Computed values

PBEsol gives Li3Au4Zn (P4/mmm) a mean density of states in a window of roughly ±0.2 eV centred on EF of 0.265 states/eV per atom.

r²SCAN gives Ti3Mo3Ge2Si (P-62m) (+2% uniaxial strain along [0001]) a mean transverse strain ε_trans of -0.521 %.

PET-OMat-S (machine-learned potential) gives Li3NbS3Te (R3m) (-2% (0001) biaxial strain) a V/N of 29.2 A^3/atom.

r2SCAN-L gives PdSbAs (Pmn2_1) a mean density of states in a window of roughly ±0.2 eV centred on EF of 0.408 states/eV per atom.

LDA predicts that RbMgCsF4 (I4mm) has an electron band mass of 0.46 mₑ.

HSE06 gives GaAl6P7 (R3m) an electron band mass of 0.32 mₑ.

HISS gives RuPdSi2 (Fm-3m) a V/N of 12.9 A^3/atom.

rMS-RPBEl predicts that TaCu3 (P-6m2) has a mean density of states in a window of roughly ±0.2 eV centred on EF of 0.513 states/eV per atom and an average band velocity magnitude at EF of 5.535 10⁵ m/s.